First-principles data

GGA-PBEsol predicts that the (010) surface of BiMnSe3 (space group P21/m) (3.6 Å film) has a surface energy of 0.3 J/m².

HSE06 hybrid DFT gives the (10-10) surface plane of Hf3NbAl2 (space group P-3m1) (d_slab = 8.3 Å) (remark: doubtful: it includes the strain energy of another functional's geometry) a surface energy of 2.2 J/m².

HSE03 predicts that the (11-20) surface plane of dichromium carbide (space group R-3m) (d_slab = 5.5 Å) (remark: doubtful: it includes the strain energy of another functional's geometry) has a surface energy of 3.5 J/m².

HSE06 hybrid DFT predicts that the (11-20) surface of TiNb2Ru3 (space group P-3m1) (8.8 Å film) (remark: doubtful: it includes the strain energy of another functional's geometry) has a surface energy of 2.1 J/m².